Computed values

[r2SCAN meta-GGA] Bi3Se3S in P21/m, (10-1) surface: r2SCAN E_ads(CO2, molecular) = -0.18 eV
[r2SCAN meta-GGA] (100)-oriented Cr3Te4 surface in I-43m, #217: r2SCAN E_ads(CO2, molecular) = -0.15 eV
[r2SCAN meta-GGA] Ni6HgIn in P-6m2, (10-10) surface: r2SCAN E_ads(CO2, molecular) = -0.22 eV
[r2SCAN meta-GGA] (100)-oriented Au4CuIn20LiNaRh5 surface in Cm, #8: r2SCAN E_ads(CO2, molecular) = -0.86 eV
[r2SCAN meta-GGA] MgCr4Pd5Pt2 in P4/mmm, (001) surface: r2SCAN E_ads(CO2, molecular) = -0.83 eV
[r2SCAN meta-GGA] (011)-oriented CuNa2PtSn2 surface in P21/c, #14: r2SCAN E_ads(CO2, molecular) = -0.96 eV
[r2SCAN meta-GGA] Sc2In2N in R-3m, (0001) surface: r2SCAN E_ads(CO2, molecular) = -0.06 eV
[r2SCAN meta-GGA] Rh3In5GaTe in Fmm2, (101) surface: r2SCAN E_ads(CO2, molecular) = -0.23 eV
[r2SCAN meta-GGA] (113)-oriented Cr2MgPt9 surface in P4/mmm, #123: r2SCAN E_ads(CO2, molecular) = -0.77 eV
[r2SCAN meta-GGA] Ni3ZnN in Pm-3m, (100) surface: r2SCAN E_ads(CO2, molecular) = -0.66 eV
[r2SCAN meta-GGA] (01-13)-oriented In8Te surface in P-3m1, #164: r2SCAN E_ads(CO2, molecular) = -0.11 eV